## rhombohedral Lu8O8H7F (#160), at a pressure of 5 GPa
DFT-PBEsol results
effective mass of electrons: 0.83 m_0

## rhombohedral ordered AlAs0.75Sb0.25 (#160), -2% uniaxial deformation along [0001]
DFT (r2SCAN) results
calculated direct band gap: 1.232 eV